DFT results

Crystal	Space group	System	experiment	Functional	Result
Sr3Co8Si4	I4/mmm	-	-	DFT (r2SCAN)	volume 18.4 Å³/atom
In4Se5S	C2/m	-	-	r2SCAN+rVV10	volume 25.1 Å³/atom
Sc2ZrGe5Se	Pmmn	-	-	DFT (r2SCAN)	volume 18.7 Å³/atom
Cd3ZnO4	Pmn21	-	-	r2SCAN+rVV10	magnetic moment 0.00 μB/atom
BaLaCuS3	Pnma	(101) face	-	DFT (r2SCAN)	ionization potential 4.29 eV
CrTaO4	I41md	-	-	PBE0	magnetic moment 0.00 μB/atom
CsNa4Ca2Lu9O18	C2/m	-	-	DFT (r2SCAN)	magnetic moment 0.00 μB/atom
Na2PdPtIn	Cc	-	-	r2SCAN+rVV10	formation energy -0.27 eV/atom
WZ AlAs	-	-	AlAs (F-43m): band gap 2.16 eV (approximate)	an optimally tuned hybrid with spin-orbit coupling	computed band gap 2.55 eV
K2PbS2	P31m	-	-	HSEsol	magnetic moment 0.00 μB/atom
Nb8N9	I-4m2	(001) face, slab: large	-	RPBE	adsorption energy of CO by RPBE -0.32 eV
Hf5N6	C2/m	-	-	DFT (r2SCAN)	shear modulus 165 GPa; Young's modulus 401 GPa